Simulation summary

According to HSE, Al$_2$Cu$_2$SeTe$_3$ (space group #17) has a volume of 26.1 Å³/atom.